| Formula | Space group | System | Method | Remark | Surface energy [J/m2] |
|---|---|---|---|---|---|
| TaP (110) | I4₁md | d_slab = 3.5 Å | GGA-PBEsol | - | 2.50 |
| beta-NiS (112̄0) | - | d_slab = 4.7 Å | r²SCAN | doubtful: it includes the strain energy of another functional's geometry | 0.75 |
| SnHfS₄ (110) | Imma | d_slab = 7.7 Å | optB88-vdW | doubtful: it includes the strain energy of another functional's geometry | 0.53 |
| Sc₂YN₃ (010) | Immm | d_slab = 6.9 Å | LDA | doubtful: it includes the strain energy of another functional's geometry | 1.46 |
| Be₂Na₂O₃ (001) | P2₁/c | d_slab = 7.4 Å | r²SCAN | - | 0.90 |
| WNbO4 | Cmmm | (010) surface, 3.5 Å film | PET-MAD-S 1.6 (machine-learned potential) | - | 1.58 |
| MoB (110) | I4₁/amd | d_slab = 6.6 Å | r²SCAN | doubtful: it includes the strain energy of another functional's geometry | 2.73 |
| Nb₃TiC₂N₂ (112̄0) | P6̄m2 | d_slab = 6.1 Å | GGA-PBE | - | 2.78 |
| Ni2Cu3 | R-3m | (10-11) surface, 8.6 Å film | PET-OMat-S (machine-learned potential) | - | 2.01 |
| InN (110) | F4̄3m | d_slab = 7.1 Å | RPBE | doubtful: it includes the strain energy of another functional's geometry | 1.10 |
| zinc blende AlP (110) | F4̄3m | d_slab = 11.6 Å | GGA-PBE | doubtful: it includes the strain energy of another functional's geometry | 0.90 |
| wurtzite CdTe (112̄0) | - | d_slab = 6.9 Å | optB88-vdW | - | 0.31 |
| Pd₂CaGe₂ (100) | I4/mmm | d_slab = 4.3 Å | GGA-PBEsol | - | 1.10 |
| WN | P63mc | (10-10) surface, 5.0 Å film | GGA-PBEsol | - | 1.40 |
| BSb (110) | F4̄3m | d_slab = 9.2 Å | RPBE | - | 1.07 |
| ordered In₀.₅Ga₀.₅As (112̄0) | P3m1 | d_slab = 10.3 Å | BLYP | doubtful: it includes the strain energy of another functional's geometry | 0.27 |